r²SCAN+rVV10 run on Fm-3m ScS(100) on P4/nmm ZrS(001) finished: work of separation per unit area = 1.17 J m⁻², shortest nearest-neighbour distance across the interface = 2.67 angstrom, contact potential difference Φ(ScS) − Φ(ZrS) = -0.444 eV
r²SCAN+rVV10 run on Cu2WS4(001) [I-42m]/SrMg2As2(0001) [P-3m1] stack finished: work of separation per unit area = 0.470 J m⁻², shortest nearest-neighbour distance across the interface = 2.66 angstrom, interface dipole potential step ΔV = 0.269 eV